Calculated properties

Within DFT (r2SCAN), the Ge(Ga)–F(i) pair in gallium nitride (charge state 0) (remark: such values missed their lab check, which had only other elements) is found to have an initial-state contribution to the Ga 2p XPS binding-energy shift from the pristine crystal, averaged over 2 atoms 2.5 Å from the defect centre of -0.04 eV, an initial-state contribution to the Ga 2p XPS binding-energy shift from the pristine crystal, averaged over 2 atoms 2.7 Å from the defect centre of 0.14 eV, an initial-state contribution to the Ga 2p XPS binding-energy shift from the pristine crystal, averaged over 2 atoms 3.4 Å from the defect centre of 0.04 eV, a Ga 2p binding energy shift relative to defect-free bulk in the initial-state approximation (single atom 3.5 Å from the defect centre) of -0.03 eV, a Ga 2p binding energy shift relative to defect-free bulk in the initial-state approximation (single atom 4.0 Å from the defect centre) of 0.16 eV and an initial-state contribution to the Ga 2p XPS binding-energy shift from the pristine crystal, averaged over 2 atoms 4.8 Å from the defect centre of -0.21 eV.
Within DFT (r2SCAN), the v(As)–v(Ga) pair in CuAu-I ordered InGaAs2 (q = 0, mostly random alloy modeled by alternating In/Ga (001) layers) (remark: such values missed their lab check, which had only other elements; one k-point can split like atoms by about 0.3 eV) is found to have a Ga 2p binding energy shift relative to defect-free bulk in the initial-state approximation (single atom 5.2 Å from the defect centre) of -0.37 eV.
Within DFT (r2SCAN), As on Ga's site in zinc-blende GaAs (space group F-43m) (charge 0) (remark: such values missed their lab check, which had only other elements; one k-point can split like atoms by about 0.3 eV) is found to have an initial-state contribution to the Ga 2p XPS binding-energy shift from the pristine crystal, averaged over 6 atoms 4.0 Å from the defect centre of 0.02 eV and an initial-state contribution to the Ga 2p XPS binding-energy shift from the pristine crystal, averaged over 5 atoms 4.1 Å from the defect centre of -0.03 eV.
W(Ga) in IGZO (space group #10) (row-ordered Ga/Zn, charge state +3) was studied in DFT (r2SCAN) (remark: such values missed their lab check, which had only other elements), where its Ga 2p binding energy shift relative to defect-free bulk in the initial-state approximation (single atom 3.3 Å from the defect centre) equals 1.31 eV, its initial-state Zn 2p core-level binding-energy shift relative to the perfect crystal, averaged over 2 atoms 3.4 Å from the defect center (3rd highest value among 3 site types at that distance) equals 1.21 eV, its ΔE_B(Zn 2p) relative to the perfect crystal (initial state, mean of 2 atoms 3.4 Å from the defect centre, 2nd highest value among 3 kinds of site there) equals 1.27 eV, its initial-state ΔE_B(Zn 2p) w.r.t. perfect crystal (mean of 2 atoms at r = 3.4 Å from defect center, highest-valued of 3 site types at this r) equals 1.35 eV, its initial-state contribution to the Ga 2p XPS binding-energy shift from the pristine crystal, averaged over 2 atoms 3.4 Å from the defect centre equals 1.21 eV and its In 3d binding energy shift relative to defect-free bulk in the initial-state approximation (single atom 3.7 Å from the defect centre) equals 0.99 eV.
S(O) in monoclinic gallium oxide (net charge 0, at the O lattice position having 3 Ga atoms 1.84 to 1.94 Å away) was studied in DFT (r2SCAN) (remark: such values missed their lab check, which had only other elements), where its Ga 2p binding energy shift relative to defect-free bulk in the initial-state approximation (single atom 2.2 Å from the defect centre) equals 0.33 eV, its initial-state contribution to the Ga 2p XPS binding-energy shift from the pristine crystal, averaged over 2 atoms 2.3 Å from the defect centre equals 0.20 eV and its initial-state contribution to the Ga 2p XPS binding-energy shift from the pristine crystal, averaged over 2 atoms 2.9 Å from the defect centre equals 0.01 eV.